When a neutral missing palladium atom (11-fold site) in tetragonal AgPd7Se2 in I4/mmm, no. 139 (relative to the pure elements, supercell of 30 atoms) is calculated with r2SCAN+D3(BJ)-ATM (remark: doubtful: it includes the strain energy of another functional's geometry), the defect formation energy is 0.79 eV.

When Al substituting for Ge in Zr4AuGe in P4/mcc (1 in 4) is calculated with BEEF-vdW, the density of states within about 0.4 eV of the Fermi level is 1.053 states/eV per atom.

When the (110) surface plane of tetragonal Sn2InCu in P4/mmm, no. 123 (film thickness 11.3 Å) is calculated with vdW-DF3-opt1, the work function is 4.25 eV.

When monoclinic Al4GaInAs6 in Cm, no. 8 is calculated with PET-OMAD-S (machine-learned potential), the volume is 23.7 Å³/atom.